Calculations on calcite (CaCO$_{3}$) with PBE0 yield a calculated smallest direct gap of 8.026 eV.